Computed values

Formula; System; Theory; Remark; Result
S substituting for Co at the coincidence interface of B20 CoSi(001) with Ta-terminated WC-type TaN(0001); one solute atom per 1.54 nm², matched at 8:21 surface cells, rotated by 0°, TaN strained by -0.5% and -1.5%; r²SCAN; "not checked against measurements; an idealized interface, with no sites tried inside the TaN; the host has moments that may be an artifact; the interface was relaxed in a higher electronic state; a lower, rearranged form on a fracture surface isn't counted; the conductor would break within itself first"; E_seg^surf for solute left on TaN after separation (reference: substitutional site in bulk CoSi, negative if bound) -8.10 eV
Cl_Si substitutional defect at the coincidence-site interface of B20-type CoSi(001) and Ti-terminated TiN(111); one solute atom per 1.15 nm², matched at 6:15 surface cells, rotated by 0°, TiN strained by 1.5% and -2.4%; r²SCAN; "not checked against measurements; an idealized interface, with no sites tried inside the TiN; may not be fully relaxed; the host has moments that may be an artifact; the interface was relaxed in a higher electronic state; the conductor would break within itself first"; ΔEFS of a substitutional solute, bulk CoSi site to CoSi fracture surface (negative if bound) -5.32 eV